Computed values

## rhombohedral Pb8S3SeTe4 (R-3m, #166), neutral Se-on-S antisite defect (Se_S), 32-atom cell, μi = μi(pure element)
HSE results
formation enthalpy: -0.13 eV

## rhombohedral Np2NSb (11-20) surface (R-3m, #166), 8.3 Å thin film
GGA-PBEsol results
WF: 2.99 eV

## Ta3Nb2C5 (Immm)
MACE-MPA-0 (machine-learned potential) results
formation enthalpy: -0.60 eV atom⁻¹

## monoclinic PdSnSe4 (P2/m, #10), 2D sheet, 2 layers thick
TM results
electron affinity (EA): 5.05 eV

## Bi3InSe6 (Cmc21), Cd substituting for In, 1 in 4
r²SCAN results
lattice parameter a: 11.68 Å
cell parameter along the b axis: 14.61 Å
c: 6.924 Å
average of the 4 shortest interatomic distances from the doping site: 2.648 Å
atomic volume change ΔΩ/Ω0: 1.601 %

## tetragonal LaZnRhGe2 (100) surface (I-4m2, #119), 4.2 Å thin film
r²SCAN results
average nearest-neighbor distance: 2.537 Å
geometric slab thickness excluding atomic radii: 3.114 Å
smallest interatomic separation: 2.421 Å

## orthorhombic Rh3CuNi4 (Cmmm, #65)
GGA-PBEsol results
remark: doubtful
total magnetic moment per atom: 0.18 μ_B/atom

## Sc4Te5Se (C2)
r²SCAN results
remark: doubtful
average electron effective mass: 0.87 mₑ